Computed values

| Crystal | Symmetry | Case | Functional | Result | observed |
|---|---|---|---|---|---|
| Cu2CoSe3 | P-6m2, #187 | - | DFT (PBE) | magnetic moment 0.32 μB per atom | - |
| YIn3N4 | C2/m, #12 | - | DFT (PBE) | calculated band gap 0.28 eV | - |
| ordered Hf0.5Zr0.5C | R-3m, #166 | 2.5 GPa | DFT (PBE) | volume 12.7 Å³ per atom | - |
| ordered PbS0.5Se0.5 | P4/mmm, #123 | - | DFT (PBEsol) | lattice constant a 4.249 Å; lattice constant c 6.004 Å; density 8.050 g/cm³; mean distance to the nearest neighbour 3.002 Å; shortest distance from S to its first shell of neighbours 3.002 Å; longest distance from S to its first shell of neighbours 3.004 Å | - |
| 2H-CuAlO2 | P63/mmc, #194 | -3.6% (0001) biaxial strain, out-of-plane dimension fixed | DFT (r2SCAN) | energy relative to the unstrained cell 35.05 meV/atom; mean in-plane stress, positive in tension -17.10 GPa | - |
| AgCu2Al3 | Fmm2, #42 | biaxially strained by -0.8% in the (001) plane | DFT (PBEsol) | density of states within about 0.2 eV of the Fermi level 0.294 states/eV per atom; energy relative to the unstrained cell 1.195 meV/atom; mean in-plane stress, positive in tension -1.646 GPa | - |
| NiIn2 | P-3m1, #164 | - | PET-OMat-S (machine-learned potential) | volume 19.6 Å³ per atom | - |
| ordered W0.5Mo0.5 | Cmme, #67 | biaxially strained by +2% in the (010) plane | WC | density of states within about 0.2 eV of the Fermi level 0.581 states/eV per atom; mean Fermi velocity 6.992 10⁵ m/s | - |
| Ga5P3As2 | R3m | - | DFT (LDA) | calculated smallest direct gap 0.589 eV | GaP0.6As0.4 (alloy, F-43m): smallest direct gap 2.16 eV (polycrystal, 1e+17 carriers per cm³, 300 K, electroreflectance) |
| Ni3Sn2Sb2 | C2/m, #12 | - | PET-OMAD-S (machine-learned potential) | volume 17.8 Å³ per atom | - |
| L12-ordered Cu3Au | - | in the Co3Au lattice | DFT (LDA) | density of states within about 0.2 eV of the Fermi level 0.262 states/eV per atom; mean Fermi velocity 8.718 10⁵ m/s | - |
| HfVO4 | I41md, #109 | - | DFT (PBE) | density of states within about 0.4 eV of the Fermi level 0.369 states/eV per atom; spin polarisation near the Fermi level 97.62 %; shear modulus (Hill average) 97.58 GPa; Young's modulus (Hill average) 252.4 GPa; elastic constant C11 407.5 GPa; elastic constant C12 31.39 GPa | - |
| rhombohedral GeTe | - | +2.25% (0001) biaxial strain, out-of-plane dimension fixed | GW (G0W0 from PBE) | calculated band gap 0.88 eV | unstrained GeTe (R3m): optical gap 0.5 eV |
| GeScGaS4 | R3m, #160 | - | DFT (LDA) | volume 18.9 Å³ per atom | - |
| ThOTe | P4/nmm, #129 | - | SevenNet-l3i5 (machine-learned potential) | elastic constant C44 42.66 GPa; Poisson's ratio (Hill average) 0.288; longitudinal speed of sound in a polycrystal 3.553 km/s; transverse speed of sound in a polycrystal 1.937 km/s; elastic Debye temperature 229.6 K | - |
| Ag3Cd | Pnnm, #58 | - | DFT (r2SCAN) | density of states within about 0.2 eV of the Fermi level 0.259 states/eV per atom | - |